First-principles data

Cu2 In5 Sr1(001) slab (C2/m), 4.0 Å thick by DFT-r2SCAN => density of states within about 0.2 eV of the Fermi level 0.855 states/eV per atom
Ir4Al (I4/m), (001) surface, 9.6 Å film by optPBE-vdW => density of states within about 0.2 eV of the Fermi level 0.998 states/eV per atom
Ag1 Cu2 Ni1 (I4/mmm) by HISS => density of states within about 0.2 eV of the Fermi level 0.234 states/eV per atom, mean Fermi velocity 10.64 10⁵ m/s
Au2 Ba1 Ga2 Hf1 (P-6m2) by WC => density of states within about 0.2 eV of the Fermi level 0.495 states/eV per atom
Al1 Au4 Ti3(100) slab (I4/mmm), 4.4 Å thick by PBEsol+SOC => density of states within about 0.2 eV of the Fermi level 0.901 states/eV per atom, largest spin moment on one atom 0.918 μB, largest orbital moment on one atom, in size 0.013 μB
Al1 Pd4(001) slab (P213), 9.9 Å thick by HISS => density of states within about 0.2 eV of the Fermi level 0.236 states/eV per atom
Ge2 La1 Mn6 Sn4(10-11) slab (P6/mmm), 4.1 Å thick by DFT-r2SCAN => density of states within about 0.2 eV of the Fermi level 0.643 states/eV per atom, spin polarisation near the Fermi level -22.95 %, largest spin moment on one atom 4.290 μB
Ni1 Pd2(001) slab (I4/mmm), 10.9 Å thick by DFT-r2SCAN => density of states within about 0.2 eV of the Fermi level 1.031 states/eV per atom, spin polarisation near the Fermi level -70.60 %, largest spin moment on one atom 1.035 μB
TaAlSi, (0001) film, about 11 Å thick, with In for the outermost Al by MS0 => density of states within about 0.2 eV of the Fermi level 0.474 states/eV per atom
IrPt2 (P-3m1), (10-10) surface, 7.2 Å film by DFT-HSE06 (remark: doubtful) => density of states within about 0.2 eV of the Fermi level 0.776 states/eV per atom
Al2 Ni1 Ta1(110) slab (P4/mmm), 8.0 Å thick by DFT-HSE06 => density of states within about 0.2 eV of the Fermi level 0.382 states/eV per atom
P3 Pd2 Pt2 Sr2(100) slab (I-4m2), 8.3 Å thick by SOGGA => density of states within about 0.2 eV of the Fermi level 0.467 states/eV per atom
TiTa (P4/nmm), (100) surface, 11.4 Å film by DFT-HSE06 => density of states within about 0.2 eV of the Fermi level 1.119 states/eV per atom
dihafnium silicide (Hf2Si), (10-10)-cut slab, about 12 Å thick, with zirconium in place of the outermost hafnium by DFT-PBEsol => density of states within about 0.2 eV of the Fermi level 0.768 states/eV per atom
C2 N3 Ti8(110) slab (C2/m), 5.1 Å thick by DFT-HSE06 => density of states within about 0.2 eV of the Fermi level 0.522 states/eV per atom
Nb2 Sc1 Si2(100) slab (P4/mbm), 6.9 Å thick by DFT-r2SCAN => density of states within about 0.2 eV of the Fermi level 0.886 states/eV per atom
Sb1 Te1 Ti1(001) slab (Immm), 12.9 Å thick by DFT-HSE06 => density of states within about 0.2 eV of the Fermi level 0.492 states/eV per atom
SrMgAgSn2 (I-4m2), (100) surface, 13.8 Å film by DFT-HSE06 => density of states within about 0.2 eV of the Fermi level 0.200 states/eV per atom
Mn3Ni (P63/mmc), (10-10) surface, 12.8 Å film by DFT-r2SCAN => density of states within about 0.2 eV of the Fermi level 0.764 states/eV per atom
hexagonal nickel nitride(11-20) slab, 4.5 Å thick by DFT-r2SCAN => density of states within about 0.2 eV of the Fermi level 0.975 states/eV per atom
Ga3 Mg3 Pd1 Pt2 (P-62m) by r2SCAN+D3(BJ)-ATM => density of states within about 0.2 eV of the Fermi level 0.358 states/eV per atom
Cu1 Pt5(110) slab (C2/m), 8.0 Å thick by WC => density of states within about 0.2 eV of the Fermi level 1.468 states/eV per atom
Fe6 Ge2 Si1(10-10) slab (P-62m), 22.3 Å thick by HSEsol => density of states within about 0.2 eV of the Fermi level 0.342 states/eV per atom, spin polarisation near the Fermi level -26.77 %, largest spin moment on one atom 3.022 μB
Sc2ZrCoCu2Al3 (Amm2), (010) surface, 5.7 Å film by DFT (LDA) => density of states within about 0.2 eV of the Fermi level 0.977 states/eV per atom